Simulation summary

We ran r²SCAN+U on MnKRbF₄ (space group I4mm) and found that its net moment is 0.00 μB per atom.

We ran r²SCAN on Ti5Ga2As2 (space group Cmce) and found that its net moment is 0.00 μB per atom.